Simulation summary

Calculations on a substitutional As impurity at the O site in zinc monoxide (charge +1, spin 1, about C1 symmetry, nucleus: Zn with 3 O at 1.93 to 1.94 Å and 1 As at 2.47 Å, 2.47 Å from the atom with the most spin) with PBEsol on HSE06 geometries (remark: the isotropic part lacks core polarization) yield an a$_{iso}$(⁶⁷Zn) of -5.53 MHz and a b(⁶⁷Zn) (hyperfine convention A∥ = a + 2b) of 4.08 MHz.
Calculations on a substitutional Se impurity at the O site in indium gallium zinc oxide in P2/m (Ga and Zn ordered in rows, charge +3, spin 1/2, on the O site with 1 Ga and 3 In at a mean 2.15 Å, about C1 symmetry, nucleus: Zn with 4 O at 1.94 to 2.15 Å, 2.92 Å from the atom with the most spin) with HSE06 (remark: this charge is never the stable one; the isotropic part lacks core polarization) yield an a$_{iso}$(⁶⁷Zn) of -5.65 MHz and a b(⁶⁷Zn) (hyperfine convention A∥ = a + 2b) of 0.34 MHz.
With PBEsol on HSE06 geometries, we obtain for substitutional As neighboring substitutional Zn in elemental silicon (charge 0, spin 1/2, about Cs symmetry, nucleus: Zn with 3 Si at 2.34 to 2.42 Å and 1 As at 2.45 Å, part of the defect, 2.41 Å from the atom with the most spin) (remark: the isotropic part lacks core polarization) an a$_{iso}$(⁶⁷Zn) of -5.05 MHz and a b(⁶⁷Zn) (hyperfine convention A∥ = a + 2b) of 7.18 MHz.
With HSE06, we obtain for a substitutional Zn impurity at the Ga site in gallium mononitride (charge 0, spin 1/2, about Cs symmetry, nucleus: Zn with 4 N at 1.98 to 2.15 Å, part of the defect, 2.15 Å from the atom with the most spin) (remark: the isotropic part lacks core polarization) an a$_{iso}$(⁶⁷Zn) of -52.0 MHz and a b(⁶⁷Zn) (hyperfine convention A∥ = a + 2b) of 7.59 MHz.